First-principles data

Compound & System & Functional & Remark & ²⁹Si HFC A_xx (principal value of smallest magnitude) [MHz] & ²⁹Si principal hyperfine coupling constant (intermediate in magnitude) [MHz] & ²⁹Si A-tensor eigenvalue of greatest magnitude [MHz] \\
\hline
c-Si & substitutional nickel impurity, charge -1, spin 1/2, about Cs symmetry, nucleus: Si with 4 Si at 2.36 Å, 5.98 Å from the atom with the most spin, mean of 2 alike & HSE & not the lowest state that a search found; the ground state is unsure; the isotropic part lacks core polarization & -16.8 & -17.3 & -25.9 \\